DFT results

Task: estimate the PBE result for CdZnTe2 (R3m) (biaxially strained by +1% in the (0001) plane).
Answer: strain perpendicular to the (0001) plane -0.634 %

Q: What does r2SCAN give for PtNi2Al3 (Fmm2) (+2.4% uniaxial strain along [100])?
A: The density of states within about 0.2 eV of the Fermi energy is 0.369 states/eV per atom, the E_strained − E_unstrained is 4.907 meV atom⁻¹ and the uniaxial stress σ (positive in tension) is 4.869 GPa.

Task: estimate the PBEsol result for Ba2PbSb2 (Cmc21).
Answer: cell volume per atom 38.3 A^3/atom

Task: estimate the r2SCAN result for MgIn (Pm-3m) (remark: without LO-TO splitting).
Answer: highest phonon wavenumber at q = 0 (without LO–TO splitting) 179 cm⁻¹

Task: estimate the SevenNet-l3i5+D3(BJ) (machine-learned potential) result for SnPtS2Se2 (Pm).
Answer: lowest q = 0 optical phonon frequency ν_opt (minus sign if imaginary) 71.28 cm⁻¹

Q: What does MACE-MPA-0 (machine-learned potential) give for gallium orthoniobate (Pmc2_1)?
A: The lowest q = 0 optical phonon frequency ν_opt (minus sign if imaginary) is -47.50 cm⁻¹.

Task: estimate the PBE result for CuPt-ordered In2AsSb (R3m).
Answer: density 5.411 g/cm³, mean nearest-neighbour distance 2.722 angstrom, unit-cell edge length a 4.521 angstrom, cell parameter along the c axis 22.17 angstrom and average distance from the In site to its 4 nearest neighbors 2.771 angstrom

Q: What does r2SCAN give for CsCl-type LaHg (Pm-3m)?
A: The compression modulus is 55 GPa.